Calculated properties

compound & symmetry & case & method & remark & result \\
\hline
Mo_Se in free-standing monolayer 2H-WSe$_2$ & - & - & HSE06 & not checked against measurements & formation energy when neutral (from bcc Mo and solid Se) 5.07 eV \\
two-atom system of uncharged K and Cd in free space & - & lowest-energy electronic solution found, vs. two non-interacting atoms & scalar-relativistic LDA & not checked against measurements & interaction energy (1.2 Å apart) 61.50 eV; interaction energy (1.3 Å apart) 42.25 eV; interaction energy (1.4 Å apart) 29.24 eV; interaction energy (1.5 Å apart) 20.44 eV; interaction energy (1.6 Å apart) 14.47 eV; interaction energy (1.8 Å apart) 7.583 eV \\
copper dialuminide & I4/mcm & self-supporting film (orientation (100), thickness 1.1 nm), 11 atomic layers, symmetric Al termination, as-cut d$_{12}$ = 1.09 Å to the subsurface Al layer, T = 300 K, I ∥ [001] & r2SCAN & not checked against measurements & ballistic conductance per width 13.3 G₀/nm; ballistic conductance per cross-sectional area 0.938 ×10¹⁵ S/m²; ratio to the bulk's ballistic conductance per area 0.842; ratio to the bulk's conductivity (at the same constant relaxation time) 0.742 \\
an isolated pair of neutral Mg and Cs atoms & - & lowest electronic state found, spin-unrestricted & scalar-relativistic CCSD(T) & unlike r2SCAN's & net number of unpaired spins (0.9 Å apart) 1 \\
amorphous Ta2O5 with 4.7 OH per nm² & - & reaction [C6H5N]H* + MoO2Cl2 → [C6H5N]MoOCl2(OH)* at a full inhibitor layer of aniline (bound by aniline + OH* → C6H6N* + H2O; 3.9 per nm²), 1.27 nm² cell & r2SCAN+rVV10 & one patch of a glass that a learned potential made; the slab has a lower form & Bader charge of the reacting N atom at the transition state -1.43 e; Bader charge of the reacting H atom at the transition state 0.56 e; Bader charge of the reacting Mo atom at the transition state 2.26 e; Bader charge of the reacting O atom at the transition state -0.97 e \\
the aqueous cleavage of the Si-H bond of Si(OSiH3)3-H (a cluster model of silicon's native oxide) by HF with HCl & - & 3 further explicit waters, etchant at 1 mol/L, its parts already together, associative path & ωB97M-V/C-PCM//B3LYP-D4 & this method missed its lab check & Gibbs energy of the reactant complex relative to the separated reactants (25 °C) 37.9 kJ/mol; Gibbs energy of the first transition state relative to the separated reactants (Si-F forms and 3 H transfers, 25 °C) 78.6 kJ/mol; Gibbs energy of the intermediate relative to the separated reactants (adduct, 25 °C) 46.1 kJ/mol; Gibbs energy of the second transition state relative to the separated reactants (Si-H breaks and H transfer, 25 °C) 93.9 kJ/mol; Gibbs energy of the product complex relative to the separated reactants (25 °C) -78.2 kJ/mol \\
CsHg2 & Imma & r2SCAN structure, axes a < b < c & PBEsol & - & ballistic conductance per area (across the (111) plane) 0.282 ×10¹⁵ S/m² \\
decomposition of surface-bound NH$_3$ to surface-bound NH$_2$ and H on Ir(111) with 13.6 coadsorbed F atoms per nm² & - & supercell area of 1.03 nm² & harmonic transition-state theory on rev-vdW-DF2 & this method missed its lab check on clean surfaces' barriers; any barrier to entering the layer is left out & log10 of the reaction probability per collision from the gas (300 °C, if the layer doesn't block it) 0.0 \\
reaction Si(SiH$_3$)F(g) → SiF(g) + SiH$_3$(g) & - & - & B2GP-PLYP-D3(BJ)//ωB97X-D3(BJ) & not checked against measurements & bond dissociation energy at 0 K 2.34 eV \\
two-atom system of uncharged Ti and Kr in free space & - & lowest-energy electronic solution found, vs. two non-interacting atoms & scalar-relativistic MP2 & not checked against measurements & interaction energy (0.9 Å apart) 199.0 eV; interaction energy (1 Å apart) 129.1 eV; interaction energy (1.1 Å apart) 87.02 eV; interaction energy (1.2 Å apart) 59.28 eV; interaction energy (1.3 Å apart) 40.49 eV; interaction energy (1.4 Å apart) 27.92 eV \\
two-atom system of uncharged As and Ag in free space & - & spin-polarized (unrestricted), lowest state found & scalar-relativistic r2SCAN & spin-contaminated, so the true ground state's may differ & net number of unpaired spins (0.3 Å apart) 0.00 \\
amorphous HfO2 with 6.7 OH per nm² & - & reaction O-H* + Hf(NMe2)4 → O-Hf(NMe2)3* + HNMe2 (Hf(NMe2)4 = tetrakis(dimethylamido)hafnium) at a full inhibitor layer of trichloro(propyl)silane (bound by Si(nPr)Cl3 + H* → SiC3H7Cl2* + HCl; 2.5 per nm²), less one molecule per cell,, 1.19 nm² cell, gas at 10 Pa & transition-state theory on ωB97M-V//r2SCAN+rVV10 & not checked against measurements; a surface atom is drawn up, over an unknown barrier; from a constrained structure, not a true saddle; one patch of a glass that a learned potential made; the top may be a constrained point on the way into the layer; with estimated vibrations & log10 of the net rate per site in s⁻¹, ignoring competing reactions (150 °C) -8.0; log10 of the net rate per site in s⁻¹, ignoring competing reactions (250 °C) -7.5; log10 of the net rate per site in s⁻¹, ignoring competing reactions (350 °C) -7.1 \\
formation of H$_2$ and GeF(OH)(SiH$_3$)$_2$ from H$_2$O and GeHF(SiH$_3$)$_2$ in aqueous solution & - & 1 M undissociated species in pure water, implicit solvent only & LC-ωPBE-D3(BJ)/SMD//B3LYP-D4 & checked against only a few measurements & Gibbs energy of reaction at 25 °C -10.0 kJ/mol \\
scission of surface-bound Ti(HI)(NH)I$_2$ into surface-bound Ti(NH)I$_2$ and HI on the N/Ti termination of TiN(100) & - & - & harmonic transition-state theory on optB88-vdW//rev-vdW-DF2 & the same calculation in rev-vdW-DF2 missed its lab check on barriers & log10 of the forward rate constant in s⁻¹ (200 °C) 12.1; log10 of the forward rate constant in s⁻¹ (300 °C) 12.1; log10 of the forward rate constant in s⁻¹ (400 °C) 12.2; log10 of the backward rate constant in s⁻¹ (300 °C, per site at unit coverages) 12.3 \\
polar orthorhombic (Pca21) Hf0.5Zr0.5O2 with Al on 6.25% of the cation sites, Si on 3.12% of the cation sites and compensating vacancies on 1.56% of the O sites & - & stress-free, one quasi-random Zr15Hf14Al2SiO63 cell & r2SCAN+rVV10 & not checked against measurements; the polar phase is strongly distorted & lattice constant a 5.248 Å; lattice constant b 4.991 Å; lattice constant c 5.042 Å \\
O-segregated Mo(110)/TiN(001) coincidence interface & - & one solute atom per 0.84 nm², with TiN strained -1.9% and -4.1% to fit a 12:10 surface-cell match at 26.2° rotation & r2SCAN & not checked against measurements; an idealized interface, with no sites tried inside the TiN; the fracture surfaces are metastable & free-surface segregation energy from an interstitial site in bulk Mo (negative if bound) (solute on the Mo fracture surface) -4.43 eV \\